According to LAK on r2SCAN geometries, a Zn atom (bonded to 4 O; 3.18 Å from the defect) at an O vacancy holding one H (charge +1; as H on metal; the missing O was bonded to 2 In and 2 Zn; nearest metals Zn at 2.0 Å, Zn at 2.0 Å, In at 2.2 Å, In at 2.9 Å and Zn at 3.2 Å) in amorphous ternary oxide containing indium and zinc in a mole ratio of 1 to 5 (remark: such values missed their lab check; a learned potential made the glass) has a ⁶⁷Zn quadrupole coupling C_Q (eQV_zz/h) of 16.3 MHz.

At the HSE06 on r2SCAN geometries level, a Zn atom (neighbours O at 1.95, 1.97 and 2.00 Å; H at 1.64 Å; nearest metal Zn at 3.12 Å; 1.64 Å from the defect) at two interstitial H from a split H2 (charge 0; as one H on metal and a hydroxyl; the metals nearest to either H are Zn at 1.6 Å, Zn at 1.9 Å, Ga at 2.3 Å, Zn at 2.5 Å and In at 2.7 Å) in amorphous In-Ga-Zn oxide (In:Ga:Zn = 3:1:2) (remark: such values missed their lab check; a learned potential made the glass; includes a lasting rearrangement of the glass; the sign means little, as η is near 1) shows a ⁶⁷Zn quadrupole coupling C_Q (eQV_zz/h) of 19.3 MHz and an EFG asymmetry parameter η of 0.90.

At the r2SCAN level, a Zn atom (bonded to 4 O; 2.37 Å from the defect) at an O vacancy (charge 0; the missing O was bonded to 1 Ga and 3 Zn; nearest metals Zn at 1.4 Å, Ga at 1.6 Å, Zn at 2.4 Å, Zn at 2.6 Å and Zn at 3.3 Å) in amorphous phase of In-Ga-Zn-O with 1:3:6 cation stoichiometry (remark: such values missed their lab check; a learned potential made the glass; includes a lasting rearrangement of the glass) shows a ⁶⁷Zn quadrupole coupling C_Q (eQV_zz/h) of 15.1 MHz and an EFG asymmetry parameter η of 0.53.

At the HSE06 on r2SCAN geometries level, a Zn atom (bonded to 4 O; 2.94 Å from the defect) at an O vacancy with one H 2.9 Å away (charge -1; as H on metal; the missing O was bonded to 4 Zn; the metals nearest to the vacant site are Zn at 1.5 Å, Zn at 1.6 Å, Zn at 1.8 Å, Zn at 2.3 Å and Zn at 3.2 Å) in amorphous In-Zn oxide (In:Zn = 1:2) (remark: such values missed their lab check; a learned potential made the glass; it may ionize in a larger cell; metals trap two of the electrons, and in HSE06 such forms are almost never as stable as charge +1) shows a ⁶⁷Zn quadrupole coupling C_Q (eQV_zz/h) of 34.7 MHz.

According to LAK on r2SCAN geometries, a Zn atom (bonded to 4 O; 2.41 Å from the defect) at interstitial H (charge -1; as H on metal; nearest metals Ga at 1.6 Å, Zn at 2.3 Å, Zn at 2.4 Å, Ga at 2.7 Å and Zn at 3.1 Å) in amorphous In-Ga-Zn oxide (In:Ga:Zn = 1:3:2) (remark: such values missed their lab check; a learned potential made the glass; usually not the lowest form at this charge) has a ⁶⁷Zn quadrupole coupling C_Q (eQV_zz/h) of -22.0 MHz.

At the HSE06 on r2SCAN geometries level, a Zn atom (neighbours O at 1.85, 1.93 and 2.28 Å; H at 1.64 Å; nearest metal Zn at 2.63 Å; 1.64 Å from the defect) at an O vacancy holding one H (charge -1; as H on metal; the missing O was bonded to 1 In, 1 Ga and 2 Zn; nearest metals Zn at 1.8 Å, Zn at 1.9 Å, Ga at 2.1 Å, In at 2.4 Å and In at 3.4 Å) in amorphous phase of In-Ga-Zn-O with 2:3:1 cation stoichiometry (remark: such values missed their lab check; a learned potential made the glass; metals trap two of the electrons, and in HSE06 such forms are almost never as stable as charge +1) shows a ⁶⁷Zn quadrupole coupling C_Q (eQV_zz/h) of 38.0 MHz and an EFG asymmetry parameter η of 0.71.

According to r2SCAN with semicore states, a Zn atom (bonded to 4 O at 1.89 to 2.09 Å) in amorphous phase of In-Ga-Zn-O with 2:1:2 cation stoichiometry (no defects, quench #6) (remark: such values missed their lab check; a learned potential made the glass) has a ⁶⁷Zn quadrupole coupling C_Q (eQV_zz/h) of 21.7 MHz.

At the r2SCAN level, a Zn atom (bonded to 4 O; 3.75 Å from the defect) at an O vacancy (charge 0; the missing O was bonded to 2 Ga and 1 Zn; nearest metals Ga at 1.5 Å, Ga at 1.6 Å, Zn at 2.4 Å, Zn at 3.1 Å and Ga at 3.2 Å) in amorphous ternary oxide containing gallium and zinc in a mole ratio of 2 to 1 (remark: such values missed their lab check; a learned potential made the glass) shows a ⁶⁷Zn quadrupole coupling C_Q (eQV_zz/h) of -23.8 MHz and an EFG asymmetry parameter η of 0.85.